compound	space group	functional	average DOS within approximately ±0.4 eV of the Fermi level [states/eV per atom]
TaMo4Si3	C2/c, monoclinic	optB88-vdW	0.646